We ran r2SCAN on Ba2Pd6SnAs (R-3m, #166) and found that its principal component of the electric field gradient at the arsenic site is 4.40 ×10²¹ V/m², its As quadrupolar asymmetry parameter ηQ is 0.00, its unsigned quadrupole coupling constant (QCC) of As is 33.1 MHz and its position of the highest-frequency peak in the arsenic NQR spectrum is 16.5 MHz.
We ran r2SCAN on NbNiP2 (P63/mmc, #194) and found that its average QTAIM atomic volume of Nb is 13.8 Å³, its average QTAIM atomic volume of Ni is 9.9 Å³ and its average QTAIM atomic volume of P is 16.2 Å³.